First-principles data

Compound; Space group; Case; Theory; Remark; Result
gaseous Mo(MeCp)(CO)(NO); -; name: carbonyl(methylcyclopentadienyl)(nitrosyl)molybdenum; ωB97M-V//ωB97X-D3(BJ); -; "Mo 4d contribution to the orbital from which the electron is removed in vertical ionisation 70 %; C 2p contribution to the orbital from which the electron is removed in vertical ionisation 17 %; O 2p contribution to the orbital from which the electron is removed in vertical ionisation 9 %; rms radius of the orbital vacated by ionization without geometry relaxation 1.7 Å"
the reaction SiCl3CH3* → CH3* + SiCl3* on Cu(111); -; -; rev-vdW-DF2; "this method missed its lab check; a lower path, on which other bonds change too, may exist; only an estimate, as no saddle converged; further bonds break past the saddle"; "transition-state energy relative to the adsorbed reactant 1.49 eV; apparent activation barrier, referenced to the gas-phase reactant 1.08 eV"
thermal ALD, film: Mo3Si, starting surface: Mo3Si(110), Si-terminated, pulse sequence: MoCl4, Si2Cl6, H2; -; doses: 10 Pa for 2 s then 100 Pa for 10 s then 100 Pa for 10 s, with 5 s purges; a mean-field microkinetic model on rev-vdW-DF2 (worse than guessing on published processes); "this model missed its lab check; self-limited growth; the amount may depend on the film's assumed reach"; "net GPC (Mo, 200 °C) 4.5 atoms/nm²; net GPC (Si, 200 °C) 1.4 atoms/nm²"
scandium trialuminide; -; B-steps, running along a close-packed direction with triangular microfacets, on the (111) surface, L12 structure, unreconstructed, one layer high, from the vicinal (332) surface with terraces 13.3 Å wide, lowest-energy edge termination in PBEsol at midway chemical potentials, whose least coordinated atom is Al with 7 neighbours, with 0.33 fewer Sc atoms per period than the crystal and its terraces would have; DFT (PBEsol); the same calculation in r2SCAN+rVV10 missed its lab check; "step formation energy per period at chemical potentials midway between the elemental limits 612 meV; formation energy per unit length of step edge (chemical potentials centered between the pure-element bounds) 106.2 meV/Å; aluminum-rich step-edge formation energy per repeat (μ_Al at its pure-element value) 298 meV; scandium-rich step-edge formation energy per repeat (μ_Sc at its pure-element value) 925 meV"
perovskite-type SrTiO3 in which barium replaces 1 of the strontium atoms in 4 formula units; -; (001) film at -3% biaxial strain, space group Cmm2, pseudocubic axes a ≤ b, single domain at 0 K and fixed strain; DFT (PBEsol); "the same calculation in r2SCAN+rVV10 missed its lab check; for one orientation of the dopants; the cell is polar, so this may be a frozen ferroelectric's response; omits the quantum motion that keeps real SrTiO3 non-polar"; "orientationally averaged static dielectric constant 67.0; static out-of-plane permittivity 35.9; total (electronic + ionic) dielectric constant along a 72.8; b-axis static dielectric constant 92.4; zero-frequency relative permittivity for E ∥ c 35.9"
interstitial O near the interface of SiO2 on Si(001) under 1.5% biaxial compression; -; amorphous SiO2 layer, 6.0 Å away from interface 1, bonded to 2 silicon atom(s) when the charge is 0 and 2 when it is -2; HSE06 hybrid DFT; "one site in one model; the defect moves or rebonds away from this site; its depth differs with its charge"; "integrated spin density in charge state -2 0.00 Bohr magnetons; nearest-neighbour distance of the O atom (O–Si), q = -2 1.596 Å; q_IAO(O), charge state -2 -0.93 e"
anatase (TiO2)_8 containing 1 substitutional Zr at Ti positions; -; (001) film at -2% biaxial strain, space group P1, the ideal anatase cell's axes a ≤ b; r2SCAN+rVV10; "not checked against measurements; includes local shifts around the defects"; "average Ti polar off-centering along a 0.000 Å; average polar displacement of Ti along b 0.000 Å; avg. Ti polar shift ∥ c 0.000 Å; point-charge polarization with formal ionic charges 0.0 μC cm⁻²"
the gas-phase dissociative electron attachment e⁻ + Rh(PMe3) → Rh⁻ + PMe3; -; -; r2SCAN-D4//ωB97X-D3(BJ); "not checked against measurements; an atom's spin-orbit lowering may be too small"; 0 K thermochemical threshold energy 1.27 eV
SiMe3Cl adsorbed on bare rutile TiO2(110); -; coverage 0.87 per nm², reacted: split into SiC3H9 (on O) and Cl (on Ti), 1 Si-Cl bond opened; rev-vdW-DF2//r2SCAN+rVV10; "not checked against measurements; depends on the slab's thickness; other products may be lower"; reactive adsorption energy E_ads vs. gas-phase adsorbate (more negative = stronger binding) -1.50 eV
a-In-Ga-O (cation ratio In:Ga = 1:5); -; O atom (bonded to 1 In and 2 Ga at 1.83 to 2.14 Å), quenched sample no. 2, free of defects; r2SCAN meta-GGA; "such values missed their lab check; a learned potential made the glass"; "C_Q(¹⁷O) 5.65 MHz; quadrupolar asymmetry 0.48"
boron arsenide; F-43m; Si substituting for As at the (111) coherent twin boundary, rotational twin, charge state -1; r2SCAN (VASP); -; "QTAIM charge of Si in the site adjacent to the fault plane 2.0 e; minimum Si–B separation for the site nearest the fault plane 2.034 Å; off-site shift Δr(Si) at the site closest to the fault 0.00 Å; Q_Bader(Si), far from the fault 2.0 e; distance from Si to its nearest B neighbor in the bulk-like region far from the fault 2.033 Å; Si off-site displacement (far from the fault plane) 0.00 Å"
fluorine-passivated Si(100)-2×1 surface with one fluorine atom on each dimer atom; -; "etch step (*Si)CF3 → *SiF + CF2(g) (CF2 leaving; once the site has reacted with 2 F2; C in place of the reacting Si atom), simulation box with 1.18 nm² in-plane area"; r2SCAN+rVV10; "this method missed its lab check on barriers; a lower path may exist; other bonds change too; the saddle covers only part of the step"; "Ea 1.35 eV; effective activation energy Ea,eff (largest rise from any state to any subsequent state, desorption included) 1.40 eV"
amorphous In-Ga-Zn oxide (In:Ga:Zn = 1:2:1); -; "Ga atom (bonded to 4 O; 2.28 Å from the defect) at interstitial H (charge -1; as a hydroxyl; nearest metals Ga at 2.3 Å, In at 2.5 Å, Ga at 2.6 Å, In at 2.8 Å and Ga at 2.9 Å)"; HSE06 on r2SCAN geometries; "such values missed their lab check; a learned potential made the glass; it may ionize in a larger cell; metals trap two of the electrons, and in HSE06 such forms are almost never as stable as charge +1; includes a lasting rearrangement of the glass"; ⁷¹Ga quadrupole coupling constant (C_Q) -22.8 MHz
clean Ge(001)-(2×1) under −1.5% biaxial strain; -; "reaction Si2H6(g) → SiH3* + SiH3* (dissociative adsorption; the two halves go to the two atoms of one dimer) at whichever two nearby dimer atoms give the lowest path (bare Ge and bare Ge), slab model with a 2.48 nm² lateral cell"; HSE06-D3(BJ)//r2SCAN+rVV10; not checked against measurements; "adsorption energy before reaction, E(adsorbed) − E(separated) -0.76 eV; energy of the product relative to the separated reactants -2.12 eV"
EI fragmentation HfCl3(NH3) + e⁻ → [NH3]⁺ + HfCl3 + 2e⁻ (gas phase); -; -; CCSD(T)//ωB97X-D3(BJ); not checked against measurements; 0 K thermochemical threshold energy 11.13 eV
clean Si(001)-2×1 having a lone phosphorus atom in the subsurface position just under the site; -; reaction AsH3(g) → AsH2* + H* (dissociative adsorption) at the two atoms of one dimer (bare Si and bare Si), slab model with a 2.36 nm² lateral cell; r2SCAN+rVV10; -; "new As-Si bond length in the product 2.38 Å; new H-Si bond length in the product 1.49 Å"
gaseous ZrCp2Me2; -; name: bis(cyclopentadienyl)dimethylzirconium; r2SCAN-D4//ωB97X-D3(BJ); not checked against measurements; "vertical ionization energy 8.10 eV; AIE 7.52 eV; electron affinity E(optimized neutral) − E(optimized anion) 0.26 eV; VDE of the anion 0.45 eV"
BaCu8As4; I4/m; at the r2SCAN equilibrium geometry; PBEsol + Boltzmann transport with a constant relaxation time; "the same calculation in r2SCAN missed its lab check on Hall coefficients for a constant mean free path; so anisotropic that a polycrystal's value can lie far from the mean"; "normal Hall coefficient at 295 K (low field along a, negative for n-type conduction) 4.91 ×10⁻¹⁰ m³/C; low-field ordinary Hall coefficient RH at 295 K for B ∥ c 8.15 ×10⁻¹⁰ m³/C; direction-averaged ordinary low-field Hall coefficient RH at 295 K (negative for electrons) 5.99 ×10⁻¹⁰ m³/C"
amorphous indium zinc oxide (In:Zn = 1:3 in atomic ratio) with interstitial hydrogen; -; site-averaged; HSE06 + transition-state theory with r2SCAN prefactors; "a learned potential made the glass; not checked against measurements; only 7 of 28 sites gave a value; in r2SCAN it would probably ionise first at some sites; a larger cell would probably lower r2SCAN's barrier at most sites"; "log10 hopping rate [s⁻¹], metal-bound H to OH, lowest-Ea hop, charge state -1, 100 °C 0.3; log10 hopping rate [s⁻¹], metal-bound H to OH, lowest-Ea hop, charge state -1, 250 °C 4.0; log10 hopping rate [s⁻¹], metal-bound H to OH, lowest-Ea hop, charge state -1, 400 °C 6.1"
gaseous AlMe(NHtBu); -; name: (tert-butylamido)(methyl)aluminium; ωB97M-V//ωB97X-D3(BJ); -; "contribution of aluminum 3s atomic orbitals to the molecular orbital holding the excess electron in the relaxed anion 38 %; contribution of aluminum 3p atomic orbitals to the molecular orbital holding the excess electron in the relaxed anion 33 %; contribution of carbon 2p atomic orbitals to the molecular orbital holding the excess electron in the relaxed anion 9 %; contribution of hydrogen 1s atomic orbitals to the molecular orbital holding the excess electron in the relaxed anion 5 %; fraction of the relaxed anion's excess-electron orbital outside the occupied free-atom shells 9 %; root-mean-square radius of the excess electron's orbital at the optimized anion geometry 2.2 Å"
gaseous Ru(Me-amd)(CO)⁺; -; triplet, cation of: carbonyl(N,N'-dimethylacetamidinato)ruthenium; ωB97X-D3(BJ); -; "distance from the Ru centre to the nearest ligand N atom 1.889 Å; maximum centre-to-ligand Ru–N distance 2.100 Å; distance from the ruthenium centre to a ligand carbon atom 1.937 Å; minimum C-Ru-N angle 101 degrees; largest C–Ru–N bond angle 167 degrees; N-Ru-N bond angle 65 degrees"
the reaction CH* → C* + H* on Si-terminated TiSi(210) (axes b < c < a); -; -; rev-vdW-DF2; "not checked against measurements; the surface itself rearranges"; ΔEr (each adsorbed species calculated separately) 0.73 eV
step in which adsorbed CH3CH2C(O)CHCCC and adsorbed O react to give adsorbed CH3CHC(O)CHCCC and adsorbed OH on Ir(211); -; -; rev-vdW-DF2; not checked against measurements; ΔEr (each adsorbed species calculated separately) -0.17 eV
gas-phase electron-impact dissociative ionization e + GeFCl2 → GeFCl⁺ + Cl + 2e; -; -; B2GP-PLYP-D3(BJ)//ωB97X-D3(BJ); not checked against measurements; 0 K thermochemical threshold energy 12.46 eV